Calculated properties

PBEsol gives V_P (q = 0) (next to 2 Mo, 1 Nb and 3 Ta) in MoNbP3Ta in Cm, #8 (supercell of 36 atoms) a DOS within ~0.4 eV of E_F of 0.438 states/eV per atom. HSE06+D3(BJ) predicts that Se_S in CS2V2 in R-3m, #166 (sublattice concentration 1/14) has a DOS within ~0.4 eV of E_F of 0.259 states/eV per atom. HSE06 gives PdSe in R3m a DOS within ~0.4 eV of E_F of 0.353 states/eV per atom. rev-vdW-DF2 gives Hf_Zr in C2NZr6 in P-31m, #162 (sublattice concentration 1/18) (remark: doubtful: the cells may differ in a second way, such as a distortion that only some of them made, so their differences needn't come from the stated change) a DOS within ~0.4 eV of E_F of 0.819 states/eV per atom. HSE06 predicts that Ni_Al in AlMn in Pm-3m, #221 (sublattice concentration 1/16) has a DOS within ~0.4 eV of E_F of 0.318 states/eV per atom, a spin polarization near the Fermi level of -36.12 %, a net spin magnetization integrated over the cell of 55.67 μ_B and a largest on-site spin moment of 3.615 μ_B. HSE06 predicts that Ti_Sc in C2Sc3 in R-3c, #167 (sublattice concentration 1/18) (remark: doubtful: the cells may differ in a second way, such as a distortion that only some of them made, so their differences needn't come from the stated change) has a DOS within ~0.4 eV of E_F of 0.447 states/eV per atom. BLYP gives Zr substituting for Y in YAu8Al2 in C2/m (1 in 4) a DOS within ~0.4 eV of E_F of 0.301 states/eV per atom. AM05 predicts that V_Al (q = 0) in AlC2SnTi4 in P-6m2, #187 (supercell of 32 atoms) has a DOS within ~0.4 eV of E_F of 0.536 states/eV per atom.